DFT results

* trigonal Os₃As₂ (P3̄m1), [0001]–[112̄0] shear strain: +4.5%: DFT-PBEsol lowest optical phonon at the zone centre (negative if imaginary) 85.25 cm⁻¹
* tetragonal Tl₂NaKSi₂ (P4mm): DFT-PBEsol lowest optical phonon at the zone centre (negative if imaginary) 57.53 cm⁻¹
* Zr2Hf3Ir (R-3m): MACE-MPA-0 (machine-learned potential) lowest optical phonon at the zone centre (negative if imaginary) 59.02 cm⁻¹
* orthorhombic Sn₂AgNi₂Pd (Cmmm), (100) in-plane biaxial strain of +2.4%, no out-of-plane cell relaxation: PET-OMat-S (machine-learned potential) lowest optical phonon at the zone centre (negative if imaginary) 37.53 cm⁻¹
* cubic InGeSb (P2₁3), lattice fixed to that of AuGeSb: DFT-HSE06 lowest optical phonon at the zone centre (negative if imaginary) -45.71 cm⁻¹
* orthorhombic Ga₂ScSr (Amm2): DFT-PBEsol lowest optical phonon at the zone centre (negative if imaginary) 91.43 cm⁻¹
* monoclinic GaAl₂In₃N₆ (C2/m): DFT-HSE06 lowest optical phonon at the zone centre (negative if imaginary) 136.8 cm⁻¹
* LuTaS4 (C2/c): HSE12+SOC lowest optical phonon at the zone centre (negative if imaginary) 70.55 cm⁻¹
* monoclinic Hf₂WS₂Se₄ (C2): rVV10 lowest optical phonon at the zone centre (negative if imaginary) 60.76 cm⁻¹
* cubic CrNb₃C₄ (Pm3̄m), (001) biaxial strain, ε = +1%: DFT-r2SCAN lowest optical phonon at the zone centre (negative if imaginary) 185.4 cm⁻¹
* MgY2Ag (P4/mmm): DFT-HSE06 lowest optical phonon at the zone centre (negative if imaginary) 88.80 cm⁻¹
* ilmenite-type MnNiO3 (R-3), -1% biaxial strain in the (0001) plane: DFT-r2SCAN lowest optical phonon at the zone centre (negative if imaginary) 198.8 cm⁻¹
* MgHf2Au3 (P4/mmm): PET-OMat-S (machine-learned potential) lowest optical phonon at the zone centre (negative if imaginary) 47.33 cm⁻¹
* trigonal In₃Ni₂ (P3̄m1), under uniaxial strain of -0.8% in the [112̄0] direction: DFT-r2SCAN lowest optical phonon at the zone centre (negative if imaginary) 112.2 cm⁻¹
* tetragonal Ca₄RbKCs₂Sb₄ (I4mm), under uniaxial strain of -1.5% in the [100] direction: DFT-PBEsol lowest optical phonon at the zone centre (negative if imaginary) 36.87 cm⁻¹, mean electronic relative permittivity 6.328, long-wavelength refractive index (mean over directions) 2.515
* tetragonal HgCuAgGeSe₄ (I4̄), (100) biaxial strain, ε = +1%: DFT-PBEsol lowest optical phonon at the zone centre (negative if imaginary) 26.00 cm⁻¹